First-principles data

crystal; case; method; remark; result
Ru(0001) with 1 ML of H in fcc sites; "C atom (in C8H23N2Si; bonded to 2 H, N and C; C-N 1.46 Å, C-C 1.52 Å; one of 2 alike) of reacted SiH2(NEt2)2 (turned into C8H23N2Si (with H from the slab, on Ru)), adsorption density 0.63 nm⁻²"; RPBE ΔSCF on r²SCAN+rVV10 geometries; "its lab check passed, but had no case like this; other products may be lower; the hole is probably overscreened in this small cell"; core-level C 1s binding energy (from the Fermi level, calibrated to one measured line) 285.94 eV
hydroxylated (0001) surface of α-Al2O3 with a bridging OH density of 15.3 nm⁻²; "C atom (in C2H5Al; bonded to 2 H and Al) of the adsorbed product of the step O-AlMe2* + O → O-AlMe(CH2)* + OH (earlier: AlMe3 monomer binds at O-H and loses Me as CH4), adsorption density 0.73 nm⁻²"; HSE06 ΔSCF on r²SCAN+rVV10 geometries; "its lab check passed, but had no case like this; the product may have lower forms; less sure, as electrons probably drifted into a level that the hole pulls down; about the mean of a spin-split line"; core-level C 1s binding energy (from the vacuum level of the adsorbate-free surface, calibrated to one measured line) 288.19 eV
bare monoclinic HfO2(-111); "C atom (bonded to 3 H and C; 2.1 Å above the adsorbate-free surface's top heavy atom; one of 2 alike) of intact adsorbed SiH3(NiPr2), coverage 0.76 per nm²"; HSE06 ΔSCF on r²SCAN+rVV10 geometries; "its lab check passed, but had no case like this; at best metastable, as a reacted form is lower"; core-level C 1s binding energy (from the vacuum level of the adsorbate-free surface, calibrated to one measured line) 290.00 eV
silanol-terminated SiO2 (α-cristobalite, (101) face) with 4.9 single ≡Si–OH sites per nm²; "C atom (in C6H18ClSb2Si2; bonded to 3 H and Si; one of 6 alike) of the adsorbed product of the step O-SbCl2* + Sb(SiMe3)3 → O-SbCl(Sb(SiMe3)2)* + SiMe3Cl (earlier: SbCl3 binds at O-H and loses Cl as HCl), adsorption density 0.61 nm⁻²"; HSE06 ΔSCF on r²SCAN+rVV10 geometries; "its lab check passed, but had no case like this; the product may have lower forms; less sure, as electrons probably drifted into a level that the hole pulls down"; core-level C 1s binding energy (from the vacuum level of the adsorbate-free surface, calibrated to one measured line) 289.54 eV
ZrO2(-111) (monoclinic, hydroxylated, bridging OH at 4.5 nm⁻²); "C atom (bonded to H, C and N; 2.9 Å above the adsorbate-free surface's top heavy atom) of intact adsorbed imidazole, adsorption density 0.75 nm⁻²"; HSE06 ΔSCF on r²SCAN+rVV10 geometries; its lab check passed, but had no case like this; core-level C 1s binding energy (from the vacuum level of the adsorbate-free surface, calibrated to one measured line) 291.13 eV